ZnI₂O₆ (space group P3), nanosheet, 1 layer thick by HSE06@PBE (remark: doubtful) → electron affinity 1.36 eV
(112̄0) AlGa₂P₂Sb surface (space group P3m1), film 8.1 angstroms in thickness by HSE → electron affinity 3.85 eV